OFR2 run on CrNbTaTiW4 in R-3m, No. 166, R-3m ordered phase, 100% dissimilar pairs (remark: doubtful: it includes the strain energy of another functional's geometry) finished: energy relative to the R3m order = -0.453 meV/atom
DFT-PBEsol run on Al2Fe2Y in I4/mmm, No. 139 finished: bulk modulus = 111 GPa